Se2O5 in P21/c by r²SCAN+rVV10 → magnetization M 0.00 μB per atom
CaF₈Gd₄Li₃Mg₃NaO₁₆Si₄ in C2, #5 by hybrid DFT (HSE06) → volume 11.4 A^3/atom
N₂O₇Ti in P3₁, #144 by r²SCAN+U+rVV10 → calculated E_gap 2.42 eV
K₆Se₁₀YZr₄ in R3m, #160 by r²SCAN+rVV10 (remark: the magnetic order is undecided) → largest local moment 0.23 Bohr magnetons, magnetization 0.02 T, magnitude of the spin polarization at the Fermi level 12 %
CdHg₈PbRb₄S₁₆Tl₂ in F222, #22 by r²SCAN, of the electrons alone, at long wavelengths → n 2.398, optical birefringence 0.572
Fe₂InNiTe₃ in C2/m, #12 by a learned potential, on slabs that it relaxed and DFT didn't → mean surface energy γ of the equilibrium morphology (slabs relaxed by ML force field, not by DFT) 0.41 J m-2, surface area share of the dominant form in the equilibrium morphology (slabs relaxed by ML potential, not DFT) 48 %, flatness of the Wulff polyhedron based on surface slabs relaxed only with a machine-learned force field 1.01, elongation of the Wulff construction from slabs optimized with a machine learning interatomic potential but not with DFT 2.03, equilibrium morphology sphericity (slabs optimised by ML potential, not by DFT) 0.86
Ag₈CuGa₇Mg₁₅S₃₂Sn in P1, #1 by HSEsol → volume 21.7 A^3/atom
Hf3O4(CO4) in I-42m, (101) surface by DFT (r2SCAN) → surface energy σ 1.09 J m-2
F₄Ge₉Se₁₆ in P1, #1 by r²SCAN+rVV10 → E_form -0.68 eV atom⁻¹
Cs₂Pt in P6₃/mmc, #194 by HSE06+D3 → E_form 0.19 eV atom⁻¹
CoGa₃Ni₂ in P3̄m1, #164, (112̄0) slab by RPBE → RPBE adsorption energy of COOH -0.39 eV, RPBE adsorption energy of HCOO -0.71 eV, RPBE adsorption energy difference (COOH minus HCOO) 0.32 eV
alpha-quartz-type AsGaO₄ in P3₁21, #152 by DD-r²SCANH with spin-orbit coupling → calculated E_gap 7.46 eV